DFT results

When one tungsten atom incorporated on the niobium sublattice of NbSi$_2$ at 0.7 Å below the silicon-terminated (10$\bar{1}$2) face is calculated with RPBE on rescaled rev-vdW-DF2 geometries (remark: the same calculation in rev-vdW-DF2 missed its lab check on pure metals), the substitution energy of W for Nb relative to bulk W and bulk Nb is 0.59 eV and the ΔE$_{seg}$ (this site minus the equivalent site at 4.1 Å depth) is -0.13 eV. We ran r²SCAN+rVV10 on rescaled rev-vdW-DF2 geometries on the Al-terminated θ-CuAl$_2$(001) surface with one Al atom at 2.3 Å depth replaced by N (nitrogen relaxes away from the ideal site) (remark: the same calculation in rev-vdW-DF2 missed its lab check on pure metals; metastable, as a structure with a displaced host atom lies lower) and found that its substitution energy E$_{sub}$ with NH$_3$ gas minus 3/2 H$_2$ as the N reservoir and solid Al as the Al reservoir is 1.11 eV. When I substituting for one Ru atom at a depth of 4.6 Å in Ru(10$\bar{1}$0) is calculated with r²SCAN+rVV10 on rescaled rev-vdW-DF2 geometries (remark: the same calculation in rev-vdW-DF2 missed its lab check on pure metals), the E$_{sub}$ (I from HI(g) − ½H$_2$(g), Ru to Ru(s)) is 3.96 eV. When P in place of one Ti atom 4.6 Å below the Si/Ti-terminated C54-TiSi2(131) surface (axes a < b < c) is calculated with BEEF-vdW on rescaled rev-vdW-DF2 geometries (remark: the same calculation in rev-vdW-DF2 missed its lab check on pure metals), the substitution energy E$_{sub}$ with PH$_3$ gas minus 3/2 H$_2$ as the P reservoir and solid Ti as the Ti reservoir is 3.61 eV. We ran BEEF-vdW on rescaled rev-vdW-DF2 geometries on Si-terminated Mo$_3$Si(110) with one Si atom in the surface plane replaced by Sb (remark: the same calculation in rev-vdW-DF2 missed its lab check on pure metals) and found that its substitution energy E$_{sub}$ with SbH$_3$ gas minus 3/2 H$_2$ as the Sb reservoir and solid Si as the Si reservoir is -1.84 eV and its ΔE$_{seg}$ (this site minus the equivalent site at 3.2 Å depth) is -2.36 eV. When Ga substituting for one Mo atom at a depth of 5.2 Å in Mo(111) is calculated with RPBE on rescaled rev-vdW-DF2 geometries (remark: the same calculation in rev-vdW-DF2 missed its lab check on pure metals), the substitution energy E$_{sub}$ with GaH$_3$ gas minus 3/2 H$_2$ as the Ga reservoir and solid Mo as the Mo reservoir is -0.79 eV. We ran RPBE on rescaled rev-vdW-DF2 geometries on Al/Sc-terminated Al$_3$Sc(111) with one outermost Al atom replaced by Hf (remark: the same calculation in rev-vdW-DF2 missed its lab check on pure metals) and found that its substitution energy of Hf for Al relative to bulk Hf and bulk Al is 1.05 eV and its ΔE$_{seg}$ (this site minus the equivalent site at 4.9 Å depth) is -0.07 eV. We ran RPBE on rescaled rev-vdW-DF2 geometries on Ta in place of one Co atom 3.8 Å below the Si-terminated CoSi2(111) surface (Ta relaxes off the site) (remark: the same calculation in rev-vdW-DF2 missed its lab check on pure metals; the thin clean slab is slightly more stable with its upper planes slid) and found that its reaction energy for substituting Ta for Co, consuming solid Ta and forming ferromagnetic solid Co is 2.15 eV. When a substitutional Sb atom in the top layer of W(100) is calculated with RPBE on rescaled rev-vdW-DF2 geometries (remark: the same calculation in rev-vdW-DF2 missed its lab check on pure metals), the substitution energy E$_{sub}$ with SbH$_3$ gas minus 3/2 H$_2$ as the Sb reservoir and solid W as the W reservoir is -2.84 eV and the ΔE$_{seg}$ (this site minus the equivalent site at 4.6 Å depth) is -4.43 eV. We ran BEEF-vdW on rescaled rev-vdW-DF2 geometries on a single S_Si defect 2.7 Å beneath the Si-terminated IrSi(011) surface (indexed with b < a < c) (remark: the same calculation in rev-vdW-DF2 missed its lab check on pure metals) and found that its incorporation energy of S in place of Si (vs. gaseous H$_2$S less H$_2$ for S, crystalline Si for the removed atom) is 2.28 eV. We ran BEEF-vdW on rescaled rev-vdW-DF2 geometries on one sulfur atom incorporated on the tantalum sublattice of Al$_3$Ta at 4.0 Å below the aluminum-terminated (110) face (sulfur relaxes away from the ideal site) (remark: the same calculation in rev-vdW-DF2 missed its lab check on pure metals) and found that its incorporation energy of S in place of Ta (vs. gaseous H$_2$S less H$_2$ for S, crystalline Ta for the removed atom) is 1.63 eV. When a substitutional S atom in the top layer of Cu(100) (sulfur relaxes away from the ideal site) is calculated with BEEF-vdW on rescaled rev-vdW-DF2 geometries (remark: the same calculation in rev-vdW-DF2 missed its lab check on pure metals), the incorporation energy of S in place of Cu (vs. gaseous H$_2$S less H$_2$ for S, crystalline Cu for the removed atom) is -0.94 eV and the ΔE$_{seg}$ (this site minus the equivalent site at 5.4 Å depth) is -1.63 eV.